{"formula": "RbCuWS4", "sg": "P2_1/m", "xc": "r2SCAN+rVV10", "magnitude of the Cu quadrupole coupling constant [MHz]": 8.75, "highest Cu NQR frequency [MHz]": 4.43, "Vzz at the W nucleus [×10²¹ V/m²]": -7.31, "W quadrupolar asymmetry parameter ηQ": 0.22}
{"formula": "Ho2Ni3B6", "sg": "Cmmm", "xc": "r2SCAN meta-GGA", "minimum B–B interatomic distance [Å]": 1.73, "Ni–B nearest-neighbor distance [Å]": 2.12, "Ho–B nearest-neighbor distance [Å]": 2.71}
{"formula": "K2PaTe3", "sg": "C2/m", "xc": "r2SCAN+rVV10", "E_hull [meV per atom]": 0.0, "crystal binding energy relative to isolated atoms [eV/atom]": 3.98, "D_calc [g cm⁻³]": 5.07, "energy of formation including the spin-orbit interaction [eV/atom]": -1.270}
{"formula": "BaAuAs2", "sg": "Cmcm", "xc": "r2SCAN+rVV10", "volume per atom [Å3/atom]": 25}
{"formula": "Ti2VAu", "sg": "P4_2/mmc", "xc": "r2SCAN meta-GGA", "remark": "metallic, and in good metals electrons carry most of the heat", "bulk modulus divided by modulus of rigidity": 1.90, "longitudinal sound velocity vL [km/s]": 5.27, "shear wave velocity [km/s]": 2.93, "mean sound speed [km/s]": 3.26, "characteristic Debye temperature Θ [K]": 386, "theoretical minimum κL [W/(m K)]": 0.98}
{"formula": "La2FeN2", "sg": "I4/mmm", "xc": "r2SCAN meta-GGA", "reflectivity at 450 nm [%]": 31, "reflectivity at 550 nm [%]": 28, "reflectivity at 633 nm [%]": 26, "reflectivity at 650 nm [%]": 28}
{"formula": "Pt5As2", "sg": "C2/c", "xc": "r2SCAN meta-GGA", "density of states at the Fermi level [per eV per atom]": 0.45}
{"formula": "NbMnCoPt", "sg": "Pmmm", "xc": "r2SCAN meta-GGA", "average interband ε₂ between 800 and 2500 nm": 24}